DFT results

When HfO2: monoclinic HfO2 with 1 N, 1 Si and 1 H added, and 1 O removed, in charge state +2, structure 892dd3 is calculated with PBEsol, the ΔE vs. initial structure is -0.10 eV.
We ran PBEsol on GaAs: the GaAs(110) surface with 1 O, 1 S and 2 H added, structure c2fa44 and found that its ΔE vs. initial structure is -1.68 eV.
We ran PBEsol on Si: silicon with 3 O and 1 H added, in charge state +1, structure 3db565 and found that its ΔE vs. initial structure is -0.45 eV.
We ran PBEsol on SiO2: α-quartz with 2 O removed, structure a9a4ad and found that its ΔE vs. initial structure is -0.18 eV.
When SiC: 4H-SiC with 2 C added, structure 763a81 is calculated with PBEsol, the ΔE vs. initial structure is 0.17 eV.
We ran r²SCAN on GaN: GaN with 2 N added, in charge state +1, structure b17563 and found that its ΔE vs. initial structure is 0.00 eV.
When MoS2: monolayer MoS2 with 3 H added and 1 S removed, structure 3c6964 is calculated with PBEsol, the ΔE vs. initial structure is -0.60 eV.
When InP: InP with 1 Be, 1 Mg and 2 H added, and 2 In removed, structure f51c07 is calculated with PBEsol, the ΔE vs. initial structure is 0.39 eV.
When Ge: germanium with 1 B, 1 C and 1 H added, and 2 Ge removed, structure 6b3267 is calculated with r²SCAN, the ΔE vs. initial structure is 0.14 eV.
We ran PBEsol on MgO: MgO with 2 B and 1 H added, and 2 Mg removed, in charge state +1, structure 811c67 and found that its ΔE vs. initial structure is 0.70 eV.